Within r2SCAN, an O atom (bonded to 1 In, 1 Ga and 2 Zn; 3.39 Å from the defect) at an O vacancy holding one H (charge +1; as H on metal; the missing O was bonded to 1 In, 1 Ga and 1 Zn; nearest metals Ga at 1.7 Å, Zn at 2.1 Å, In at 2.3 Å, Zn at 2.8 Å and Zn at 3.0 Å) in InGaZnO4 in the amorphous phase (remark: such values missed their lab check; a learned potential made the glass) is found to have a ¹⁷O NMR quadrupolar coupling parameter C_Q of -1.32 MHz and a ηQ of 0.36.